Calculated properties

Task: estimate the HSE06 on r²SCAN geometries result for a Ga atom (bonded to 4 O; 3.55 Å from the defect) at an O vacancy (charge 0; the missing O was bonded to 1 In and 2 Ga; nearest metals Ga at 1.3 Å, In at 1.9 Å, Ga at 2.0 Å, Zn at 3.3 Å and Ga at 3.4 Å) in amorphous In-Ga-Zn oxide (In:Ga:Zn = 1:4:1) (remark: such values missed their lab check; a learned potential made the glass).
Answer: ⁷¹Ga C_Q -17.9 MHz

Task: estimate the DFT-r2SCAN result for a Ga atom (bonded to 4 O; 3.14 Å from the defect) at an O vacancy (charge 0; the missing O was bonded to 1 In and 2 Ga; nearest metals In at 1.7 Å, Ga at 1.8 Å, Ga at 2.8 Å, Ga at 3.1 Å and In at 3.3 Å) in amorphous In-Ga oxide (In:Ga = 1:2) (remark: such values missed their lab check; a learned potential made the glass; includes a lasting rearrangement of the glass).
Answer: ⁷¹Ga C_Q 13.3 MHz and ηQ 0.54

Task: estimate the LAK on r²SCAN geometries result for a Ga atom (bonded to 6 O; to 5 O without the defect; 3.68 Å from the defect) at an O vacancy (charge +2; the missing O was bonded to 2 Ga and 1 Zn; nearest metals Zn at 1.7 Å, Ga at 2.2 Å, Ga at 2.6 Å, Ga at 3.1 Å and Zn at 3.1 Å) in amorphous Ga-Zn mixed oxide with a molar Ga-to-Zn ratio of 2:1 (remark: such values missed their lab check; a learned potential made the glass; includes a lasting rearrangement of the glass).
Answer: ⁷¹Ga C_Q 26.5 MHz

Task: estimate the HSE06 on r²SCAN geometries result for a Ga atom (bonded to 5 O; 3.15 Å from the defect) at an O vacancy with one H 2.4 Å away (charge -1; as H on metal; the missing O was bonded to 3 Ga; the metals nearest to the vacant site are Ga at 1.4 Å, Zn at 2.0 Å, Ga at 2.3 Å, Zn at 3.0 Å and Ga at 3.2 Å) in amorphous oxide with a metal composition of In:Ga:Zn = 1:2:1 (remark: such values missed their lab check; a learned potential made the glass; metals trap two of the electrons, and in HSE06 such forms are almost never as stable as charge +1).
Answer: ⁷¹Ga C_Q 27.6 MHz